Calculated properties

A surface In atom (bonded to 3 O and 3 F; 1.9 Å below the surface's top heavy atom; one of 3 alike) of fluorinated bixbyite In₂O₃(111) surface (10.1 F/nm²) was studied in PBEsol ΔSCF on r2SCAN+rVV10 geometries (remark: its lab check passed, but had no case like this; one of several forms of this termination), where its ΔEB(In 3d5/2) relative to the substrate line equals 0.71 eV.

Within rev-vdW-DF2//r2SCAN+rVV10, the reaction [C6H17N2Si]* + HfCl4 → Cl* + [C6H17N2Si]HfCl3* at a full inhibitor layer of bis(dimethylamino)dimethylsilane (bound by SiMe2(NMe2)2 → SiC6H17N2* + ½ H2; 2.0 per nm²) on bare Mo(110) (1.54 nm² cell) (remark: not checked against measurements) is found to have a ΔEr for forming the adsorbed products from the non-interacting reactants of -0.79 eV.